{"compound": "LaS2", "space_group": "C2/m", "method": "hybrid DFT (HSE06)", "computed direct gap Eg,dir [eV]": 3.454}